Simulation summary

HSE06 ΔSCF on r2SCAN geometries run on glassy Ga₂O₃, Ga atom (with a share of the trapped electrons; neighbours O at 1.86, 1.87, 2.03 and 2.28 Å; nearest metal Ga at 2.40 Å; 3.0 Å from the defect) at interstitial H (charge -1; as a hydroxyl; nearest metals Ga at 2.3 Å, Ga at 2.3 Å, Ga at 2.4 Å, Ga at 2.5 Å and Ga at 2.9 Å) (remark: not checked against measurements; a learned potential made the glass; metals trap two of the electrons; includes a lasting rearrangement of the glass; without the cell's charged background, about 0.2 eV higher per unit of positive charge) finished: Ga 2p core-level shift (CLS) from the mean Ga binding energy in the pristine film = -0.67 eV
LAK ΔSCF on r2SCAN geometries run on amorphous oxide of Ga and Zn in the atomic ratio 1:1, Ga atom (neighbours O at 1.88, 1.88, 1.89 and 1.95 Å; nearest metal Zn at 3.02 Å; 2.27 Å from the defect) at an O vacancy (charge +2; the missing O was bonded to 1 Ga and 2 Zn; nearest metals Ga at 2.3 Å, Zn at 2.4 Å, Zn at 2.9 Å, Ga at 2.9 Å and Ga at 3.1 Å) (remark: not checked against measurements; a learned potential made the glass; without the cell's charged background, about 0.2 eV higher per unit of positive charge) finished: Ga 2p core-level shift (CLS) from the mean Ga binding energy in the pristine film = 1.14 eV
HSE06 ΔSCF on r2SCAN geometries run on amorphous oxide of In and Ga in the atomic ratio 1:5, Ga atom (neighbours O at 1.81, 1.89 and 1.89 Å; H at 1.59 Å; nearest metal Ga at 3.12 Å; 1.59 Å from the defect) at an O vacancy holding one H (charge +1; as H on metal; the missing O was bonded to 3 Ga; nearest metals Ga at 1.8 Å, Ga at 1.9 Å, Ga at 2.2 Å, Ga at 3.6 Å and Ga at 3.8 Å) (remark: not checked against measurements; a learned potential made the glass; without the cell's charged background, about 0.2 eV higher per unit of positive charge) finished: Ga 2p core-level shift (CLS) from the mean Ga binding energy in the pristine film = 0.22 eV
LAK ΔSCF on r2SCAN geometries run on amorphous oxide of In and Ga in the atomic ratio 1:2, Ga atom (neighbours O at 1.79, 1.86, 1.87 and 1.91 Å; nearest metal Ga at 3.20 Å; 2.1 Å from the defect) at an O vacancy (charge +2; the missing O was bonded to 3 Ga; nearest metals Ga at 1.9 Å, Ga at 2.1 Å, Ga at 2.4 Å, Ga at 3.1 Å and In at 3.3 Å) (remark: not checked against measurements; a learned potential made the glass; without the cell's charged background, about 0.2 eV higher per unit of positive charge) finished: Ga 2p core-level shift (CLS) from the mean Ga binding energy in the pristine film = 0.19 eV
r2SCAN ΔSCF run on glassy InGaZnO₄, Ga atom (with a share of the trapped electrons; neighbours O at 1.88, 1.95 and 2.03 Å; nearest metal Zn at 2.51 Å; 1.62 Å from the defect) at an O vacancy with one H 2.1 Å away (charge -1; as H on metal; the missing O was bonded to 1 Ga and 2 Zn; the metals nearest to the vacant site are Zn at 1.4 Å, Ga at 1.6 Å, Zn at 2.8 Å, Zn at 3.4 Å and Zn at 3.6 Å) (remark: not checked against measurements; a learned potential made the glass; metals trap two of the electrons, and in HSE06 such forms are almost never as stable as charge +1; without the cell's charged background, about 0.2 eV higher per unit of positive charge) finished: Ga 2p core-level shift (CLS) from the mean Ga binding energy in the pristine film = -0.73 eV
HSE06 ΔSCF on r2SCAN geometries run on a-InGaZnO (In:Ga:Zn = 2:3:1), Ga atom (neighbours O at 1.83, 1.86, 1.87 and 1.93 Å; nearest metal In at 2.90 Å), defect-free, melt-quenched sample 3 (remark: not checked against measurements; a learned potential made the glass) finished: Ga 2p core-level shift (CLS) from the mean Ga binding energy in the pristine film = -0.19 eV
PBEsol ΔSCF on HSE06 geometries run on cation-terminated In₀.₅Ga₀.₅As(001) capped with Al₂O₃, Ga atom (bonded to 1 O at 1.83 Å and 2 As at 2.45 to 2.47 Å; 3.2 Å from the defect's centre; 0.6 Å into the In0.5Ga0.5As from the interface) at an O vacancy (charge 0; 0.8 Å into the amorphous Al2O3 from the interface) in a stack (remark: atoms' shifts narrowly missed their lab check; one small model of the interface; the alloy is an ordered stand-in; atoms move off their sites) finished: ΔEB(Ga 2p) relative to the same atom in the defect-free system = 0.09 eV, Ga 2p binding-energy shift excluding final-state screening, vs. the same atom with no defect = 0.40 eV, final-state component of the Ga 2p CLS vs. the same atom in the defect-free cell = -0.31 eV
HSE06 ΔSCF on r2SCAN geometries run on w-aluminum nitride, defect pair of a gallium-for-aluminum substitution and a germanium-for-aluminum substitution, charge +1, atom: Ga with 4 N at 1.93 to 1.98 Å, part of the defect (remark: such values missed their lab check, which had only other elements) finished: ΔEB(Ga 2p) relative to Ga_Al (q = 0) = 0.58 eV
HSE06 ΔSCF on r2SCAN geometries run on a-InGaZnO (In:Ga:Zn = 1:4:1), Ga atom (neighbours O at 1.81, 1.85, 1.90 and 2.02 Å; nearest metal Ga at 3.15 Å; 1.64 Å from the defect) at an O vacancy (charge +2; the missing O was bonded to 3 Ga; nearest metals Ga at 1.6 Å, Ga at 2.3 Å, Ga at 3.0 Å, Ga at 3.2 Å and Ga at 3.3 Å) (remark: not checked against measurements; a learned potential made the glass; includes a lasting rearrangement of the glass; without the cell's charged background, about 0.2 eV higher per unit of positive charge) finished: Ga 2p core-level shift (CLS) from the mean Ga binding energy in the pristine film = 0.39 eV
HSE06 ΔSCF run on a-SiO₂/a-InGaZnO₄ stack, Ga atom (bonded to 3 O at 1.85 to 1.94 Å and 2 Zn at 2.74 to 2.79 Å; 1.6 Å from the defect's centre; 2.8 Å into the amorphous InGaZnO4 from the interface) at an O vacancy (charge 0; 2.2 Å into the amorphous InGaZnO4 from the interface) in a stack (remark: atoms' shifts narrowly missed their lab check; one small model of the interface) finished: ΔEB(Ga 2p) referenced to the average line position inside the a-InGaZnO₄ layer without the defect = -0.02 eV
PBEsol ΔSCF on HSE06 geometries run on amorphous Al2O3 on amorphous InGaZnO4, Ga atom (bonded to 1 H at 1.70 Å and 4 O at 1.88 to 1.95 Å; bonded to the added H; 0.8 Å into the amorphous InGaZnO4 from the interface) at an O vacancy with added 2 H (charge +2; 1.7 Å into the amorphous InGaZnO4 from the interface) in a stack (remark: atoms' shifts narrowly missed their lab check; one small model of the interface) finished: ΔEB(Ga 2p) relative to the same atom in the defect-free system = 0.62 eV, Ga 2p binding-energy shift excluding final-state screening, vs. the same atom with no defect = 0.88 eV, final-state component of the Ga 2p CLS vs. the same atom in the defect-free cell = -0.26 eV
HSE06 ΔSCF run on GaN capped with SiO₂ on its polar surfaces, Ga atom (bonded to 2 N at 1.86 to 1.88 Å and 1 O at 1.91 Å; 1.8 Å from the defect's centre; 1.0 Å into the GaN from the interface at the Ga face (0001) of GaN) at an N vacancy (charge +3; 1.3 Å into the GaN from the interface at the Ga face (0001) of GaN) in a stack (remark: atoms' shifts narrowly missed their lab check; one small model of the interface; includes a wider rearrangement of the stack; atoms move off their sites; not converged with the cell's size) finished: Ga 2p binding energy minus its average over interior sites of the GaN without the defect = 2.59 eV
LAK ΔSCF on r2SCAN geometries run on a-InGaZnO (In:Ga:Zn = 1:1:2), Ga atom (neighbours O at 1.83, 1.86 and 1.88 Å; H at 1.61 Å; nearest metal Ga at 3.05 Å; 1.61 Å from the defect) at an O vacancy holding two H (charge 0; as two H on metals; the missing O was bonded to 1 Ga and 2 Zn; nearest metals Ga at 1.9 Å, Zn at 1.9 Å, Zn at 2.1 Å, Zn at 3.1 Å and Ga at 3.3 Å) (remark: not checked against measurements; a learned potential made the glass) finished: Ga 2p core-level shift (CLS) from the mean Ga binding energy in the pristine film = 0.13 eV
r2SCAN ΔSCF on HSE06 geometries run on a-Al₂O₃/(-201) β-Ga₂O₃ heterostructure, Ga atom (bonded to 5 O at 1.90 to 2.08 Å; 2.1 Å from the defect's centre; 7.0 Å into the β-Ga2O3 from the other interface) at an O vacancy (charge 0; 6.0 Å into the β-Ga2O3 from the interface) in a stack (remark: atoms' shifts narrowly missed their lab check; one small model of the interface; the glass has partly ordered) finished: Ga 2p CLS vs. the mean Ga 2p line in pristine β-Ga₂O₃ = -0.03 eV
r2SCAN ΔSCF run on amorphous oxide of Ga and Zn in the atomic ratio 1:2, Ga atom (with a share of the trapped electrons; neighbours O at 1.90, 1.91 and 1.93 Å; nearest metal Zn at 2.60 Å; 5.35 Å from the defect) at interstitial H (charge -1; as a hydroxyl; nearest metals Zn at 2.5 Å, Zn at 2.6 Å, Ga at 2.7 Å, Zn at 2.7 Å and Ga at 2.7 Å) (remark: not checked against measurements; a learned potential made the glass; metals trap two of the electrons, and in HSE06 such forms are almost never as stable as charge +1; includes a lasting rearrangement of the glass; without the cell's charged background, about 0.2 eV higher per unit of positive charge) finished: Ga 2p core-level shift (CLS) from the mean Ga binding energy in the pristine film = -0.51 eV
r2SCAN ΔSCF on HSE06 geometries run on Al₀.₂₅Ga₀.₇₅N capped with SiO₂ on its polar surfaces, Ga atom (bonded to 4 N at 1.95 to 1.97 Å; 3.5 Å from the defect's centre; 3.9 Å into the Al0.25Ga0.75N from the interface at the N face (000-1) of Al0.25Ga0.75N) at interstitial H (charge +1; 5.1 Å into the Al0.25Ga0.75N from the interface at the N face (000-1) of Al0.25Ga0.75N) in a stack (remark: atoms' shifts narrowly missed their lab check; one small model of the interface) finished: Ga 2p binding energy minus its average over interior sites of the Al₀.₂₅Ga₀.₇₅N without the defect = 0.37 eV
r2SCAN ΔSCF run on a-InGaZnO (In:Ga:Zn = 1:3:6), Ga atom (neighbours O at 1.81, 1.83, 1.86 and 1.91 Å; nearest metal Zn at 2.88 Å), defect-free, melt-quenched sample 5 (remark: not checked against measurements; a learned potential made the glass) finished: Ga 2p core-level shift (CLS) from the mean Ga binding energy in the pristine film = 0.19 eV
LAK ΔSCF on r2SCAN geometries run on a-InGaZnO (In:Ga:Zn = 5:1:6), Ga atom (with a share of the trapped electrons; neighbours O at 1.91, 1.93 and 1.98 Å; nearest metal Zn at 2.42 Å; 1.71 Å from the defect) at an O vacancy with one H 2.0 Å away (charge -1; as H on metal; the missing O was bonded to 1 In, 1 Ga and 1 Zn; the metals nearest to the vacant site are Zn at 1.6 Å, Ga at 1.7 Å, In at 2.3 Å, Zn at 3.4 Å and In at 3.4 Å) (remark: not checked against measurements; a learned potential made the glass; it may ionize in a larger cell; metals trap two of the electrons, and in HSE06 such forms are almost never as stable as charge +1; without the cell's charged background, about 0.2 eV higher per unit of positive charge) finished: Ga 2p core-level shift (CLS) from the mean Ga binding energy in the pristine film = -0.91 eV
r2SCAN ΔSCF run on HfZrO4 in Pc, Ga on Hf's site next to Ga on Hf's site, polar orthorhombic phase, Hf and Zr in alternate (001) planes, charge -2, atom: Ga with 6 O at 1.94 to 2.28 Å, part of the defect (remark: such values missed their lab check, which had only other elements) finished: ΔEB(Ga 2p) relative to Ga_Hf (q = -1) = -0.19 eV, Ga 2p initial-state CLS vs. Ga_Hf (q = -1) = -0.19 eV, core-hole screening contribution to the Ga 2p binding-energy shift with respect to substitutional Ga_Hf with charge -1 = 0.00 eV
HSE06 ΔSCF run on Si3N4 on the polar faces of Al0.25Ga0.75N, Ga atom (bonded to 3 N at 1.89 Å; 4.4 Å from the defect's centre; 1.0 Å into the Al0.25Ga0.75N from the interface at the metal face (0001) of Al0.25Ga0.75N) at interstitial H (charge +1; 1.8 Å into the amorphous Si3N4 from the interface at the metal face (0001) of Al0.25Ga0.75N) in a stack (remark: atoms' shifts narrowly missed their lab check; one small model of the interface; includes a wider rearrangement of the stack; a bond of the stack has broken) finished: ΔEB(Ga 2p) relative to the same atom in the defect-free system = 1.31 eV
HSE06 ΔSCF run on pseudomorphic Al₀.₂₅Ga₀.₇₅N/GaN(0001), Ga atom (bonded to 3 N at 1.97 to 2.08 Å and 1 Ga at 2.67 Å; 1.8 Å from the defect's centre; 0.9 Å into the GaN from the interface at the Ga face (0001) of GaN) at an N vacancy (charge -1; 1.6 Å into the GaN from the interface at the Ga face (0001) of GaN) in a stack (remark: atoms' shifts narrowly missed their lab check; one small model of the interface; the alloy is an ordered stand-in) finished: Ga 2p binding energy minus its average over interior sites of the GaN without the defect = -0.79 eV
LAK ΔSCF on r2SCAN geometries run on amorphous oxide of In and Ga in the atomic ratio 1:1, Ga atom (neighbours O at 1.81, 1.89 and 1.91 Å; H at 1.61 Å; nearest metal In at 2.97 Å; 1.61 Å from the defect) at an O vacancy holding one H (charge -1; as H on metal; the missing O was bonded to 3 In and 1 Ga; nearest metals Ga at 1.9 Å, In at 2.4 Å, In at 2.6 Å, In at 2.7 Å and In at 3.1 Å) (remark: not checked against measurements; a learned potential made the glass; it may ionize in a larger cell; metals trap two of the electrons, and in HSE06 such forms are almost never as stable as charge +1; includes a lasting rearrangement of the glass; without the cell's charged background, about 0.2 eV higher per unit of positive charge) finished: Ga 2p core-level shift (CLS) from the mean Ga binding energy in the pristine film = 0.09 eV
HSE06 ΔSCF run on a-Al₂O₃/a-In₃GaZn₂O₈ stack, Ga atom (bonded to 4 O at 1.85 to 1.92 Å; 4.8 Å from the defect's centre; 1.2 Å into the amorphous In3GaZn2O8 from the interface) at an O vacancy with added H (charge +3; 1.2 Å into the amorphous In3GaZn2O8 from the interface) in a stack (remark: atoms' shifts narrowly missed their lab check; one small model of the interface; includes a wider rearrangement of the stack; atoms move off their sites; the passivant doesn't stay bonded at the defect) finished: ΔEB(Ga 2p) referenced to the average line position inside the a-In₃GaZn₂O₈ layer without the defect = 0.68 eV
HSE06 ΔSCF on r2SCAN geometries run on CuAu-I ordered InGaAs2 in P-4m2, Ru on Ga's site, In and Ga in alternate (001) planes (the real alloy is mostly random), charge +1, atom: Ga with 4 As at 2.47 to 2.53 Å, 4.1 Å from the defect (remark: such values missed their lab check, which had only other elements; one k-point can split like atoms by about 0.3 eV) finished: change in gallium 2p binding energy from its perfect-crystal value = 0.15 eV